DFT results

MS0 gives an As dopant on an Al site in AlB2 (P6/mmm, no. 191) (1 of 18 replaced) (remark: doubtful: it includes the strain energy of another functional's geometry) a substitution energy E_sub of 2.6 eV.
r²SCAN gives a Ti substitutional (14-fold site) in Cr (Pm-3n, no. 223) (1 of 32 replaced) a substitution energy E_sub of 0.3 eV.